Simulation summary

compound  space group  system  theory  remark  result
(001)Ge/HfO$_{2}$ structure  -  Ge atom (bonded to 1 Cl at 2.22 Å and 3 Ge at 2.43 to 2.55 Å; bonded to the added Cl; 0.8 Å into the Ge from the interface) at a Ge dangling bond (backed by three Ge) with added Cl (charge 0; 0.2 Å into the amorphous HfO2 from the interface) in a stack  PBEsol ΔSCF on HSE06 geometries  atoms' shifts narrowly missed their lab check; one small model of the interface; includes a wider rearrangement of the stack  core-level Ge 2p binding-energy shift (relative to the same atom without the defect) 0.51 eV; initial-state part of the Ge 2p shift (relative to the same atom without the defect) 0.46 eV; final-state (screening) part of the Ge 2p shift (relative to the same atom without the defect) 0.05 eV
germanium (Ge)  -  defect pair of a substitutional tin impurity and the lithium interstitial, at the measured lattice, charge +1, atom: Ge with 3 Ge at 2.43 to 2.47 Å, 1 Li at 2.56 Å and 1 Sn at 2.63 Å, 2.6 Å from the defect  HSE06 ΔSCF on r2SCAN geometries  such values missed their lab check; one k-point can split like atoms by about 0.3 eV  core-level Ge 2p binding-energy shift (relative to the perfect crystal) 0.25 eV
alpha-aluminum oxide  R$\bar{3}$c, No. 167  defect pair of germanium on the aluminum site and zirconium on the aluminum site, charge 0, atom: Ge with 3 O at 1.87 Å, part of the defect  HSE06 ΔSCF on r2SCAN geometries  such values missed their lab check  core-level Ge 2p binding-energy shift (relative to Ge on Al's site at charge +1) -2.25 eV
fully strained Si$_{0.5}$Ge$_{0.5}$ on Si(001)  -  Ge atom (bonded to 3 Si at 2.40 to 2.66 Å and 1 Ge at 2.44 Å; 3.5 Å from the defect's centre; 0.9 Å into the Si0.5Ge0.5 from the interface) at a Ge vacancy (charge -2; 3.5 Å into the Si0.5Ge0.5 from the interface) in a stack  HSE06 ΔSCF  atoms' shifts narrowly missed their lab check; one small model of the interface  core-level Ge 2p binding-energy shift (relative to the same atom without the defect) -0.88 eV
SiO2 on relaxed Si0.75Ge0.25(001)  -  Ge atom (bonded to 3 Si at 2.38 to 2.48 Å; 0.0 Å from the defect's centre; 0.4 Å into the Si0.75Ge0.25 from the interface) at a Ge dangling bond (backed by three Si) (charge -1; 0.4 Å into the Si0.75Ge0.25 from the interface) in a stack  HSE06 ΔSCF  atoms' shifts narrowly missed their lab check; one small model of the interface; the alloy is an ordered stand-in  core-level Ge 2p binding-energy shift (relative to the same atom without the defect) -1.58 eV
GeO2 on Ge(001) (model 2)  -  Ge atom (bonded to 3 Ge at 2.55 to 2.64 Å; 0.0 Å from the defect's centre; 0.3 Å into the amorphous GeO2 from the interface) at a Ge dangling bond (backed by three Ge) (charge -1; 0.3 Å into the amorphous GeO2 from the interface) in a stack  r2SCAN ΔSCF on HSE06 geometries  atoms' shifts narrowly missed their lab check; one small model of the interface  core-level Ge 2p binding-energy shift (relative to the same atom without the defect) -1.00 eV